Computed values

With r2SCAN+rVV10, we obtain for CsYIn2Cl6 (space group No. 146) a mean Bader basin volume (Cs) of 38.8 Å³, a mean Bader basin volume (Y) of 14.2 Å³, a mean Bader basin volume (In) of 34.0 Å³ and a mean Bader basin volume (Cl) of 34.5 Å³. With DFT (r2SCAN), we obtain for Ca2Pd3P3 (space group No. 71) a mean Bader basin volume (Ca) of 13.1 Å³, a mean Bader basin volume (Pd) of 19.3 Å³ and a mean Bader basin volume (P) of 19.4 Å³. With r2SCAN+U, we obtain for Ti2WO6 (space group C2/m) a mean Bader basin volume (Ti) of 6.8 Å³, a mean Bader basin volume (W) of 11.1 Å³ and a mean Bader basin volume (O) of 11.9 Å³. Calculations on LaZrSn (space group No. 139) with DFT (r2SCAN) yield a mean Bader basin volume (La) of 27.3 Å³, a mean Bader basin volume (Zr) of 22.1 Å³ and a mean Bader basin volume (Sn) of 38.7 Å³.